phonons alone in r2SCAN, at 300 K run on H2Li2Pd in I4/mmm finished: electron MFP at 300 K (r²SCAN, incl. SOC correction if any) = 38.5 nm, intrinsic (phonon-limited) resistivity ρ_e-ph at T = 300 K (r²SCAN plus SOC correction, if any) = 10.83 micro-ohm cm
phonons alone in r2SCAN, at 300 K run on N3ScZr2 in P-3m1, spin-orbit: if heavy finished: intrinsic (phonon-limited) resistivity ρ_e-ph at T = 300 K (r²SCAN plus SOC correction, if any) = 17.07 micro-ohm cm, electron MFP at 300 K (r²SCAN, incl. SOC correction if any) = 6.3 nm
r2SCAN run on AgGaSe4Sn in I-4 finished: shear modulus G = 15 GPa, Young's modulus = 40 GPa
r2SCAN run on LaAlGe2 in P-3m1 finished: magnetic moment = 0.00 Bohr magnetons per atom
r2SCAN run on Tc2Fe3Al3 in Immm finished: V/N = 13.2 A^3/atom
r2SCAN+U run on Ag2CuO4Ru in P2/m (remark: without scattering by spins) finished: lattice thermal conductivity along the a axis at 300 K from the Boltzmann transport equation with r2SCAN+U = 3.51 W/(m·K), b-axis lattice thermal conductivity κ_l at T = 300 K from Boltzmann transport theory at the r²SCAN+U level = 5.15 W/(m·K), κ_L along c at 300 K (r2SCAN+U, phonon BTE) = 7.32 W/(m·K), largest principal value of the r2SCAN+U BTE lattice thermal conductivity tensor at 300 K = 7.32 W/(m·K), directionally averaged isotopically pure lattice thermal conductivity κ_lat at 300 K from the Boltzmann transport equation with r²SCAN+U = 5.25 W/(m·K)
Boltzmann equation in r2SCAN run on CaO3 in Aea2 finished: coherence fraction κ_C/(κ_P + κ_C) at 300 K from r2SCAN BTE calculations = 13.32 %, r2SCAN Boltzmann-transport lattice thermal conductivity anisotropy (highest/lowest direction) at 300 K = 1.12, worst-direction phonon thermal conductivity k_ph at 300 K (Boltzmann transport, r2SCAN) = 2.80 W/(m·K), average phonon broadening relative to mode frequency at 300 K from the BTE with the r2SCAN functional = 5.59 %, directionally averaged lattice thermal conductivity κ_L at 300 K from the r2SCAN phonon BTE = 3.00 W/(m·K), direction-averaged κ_L (r2SCAN, 300 K, 20 nm grains) = 2.06 W/(m·K)
r2SCAN+rVV10 run on GeO5Pb3 in P2_1 finished: volumetric mass density = 8.63 g/cm³, energy relative to the most stable decomposition products = -6 meV/atom, E_coh = 4.58 eV/atom
r2SCANh run on Cu2GaInS4 in I-4 finished: V/N = 19.9 A^3/atom
evGW0 run on brownmillerite-type In2O5Sr2 finished: calculated bandgap energy = 3.07 eV
r2SCAN+rVV10 run on CaRhSr2 in Pnma finished: volumetric mass density = 3.90 g/cm³, energy relative to the most stable decomposition products = 24 meV/atom, E_coh = 3.17 eV/atom, electronic DOS g(E_F) = 0.54 per eV per atom
G0W0 from r2SCAN, with spin-orbit coupling where it matters, at 300 K run on O7Sc2Ti2 in C2/m finished: conduction-band density of states mass from G₀W₀ = 6.11 m_e
Boltzmann equation in r2SCAN run on Gd2O5Zr in Cmcm (remark: without scattering by spins) finished: r2SCAN Boltzmann-transport lattice thermal conductivity anisotropy (highest/lowest direction) at 300 K = 1.66, minimum over directions of the r2SCAN lattice thermal conductivity (LTC) at 300 K = 6.52 W/(m·K), directionally averaged lattice thermal conductivity κ_L at 300 K from the r2SCAN phonon BTE = 9.05 W/(m·K)
r2SCAN+rVV10 run on SSc2Si in I4_1/amd finished: incompressibility = 92 GPa
r2SCAN+rVV10 run on Ga4PSb3 in I-42m finished: largest eigenvalue of κ_lat (r2SCAN, phonon BTE, T = 300 K) = 21.06 W/(m·K)
r2SCAN run on B3V in C2/m, (100) surface plane finished: surface energy γ = 2.87 J m-2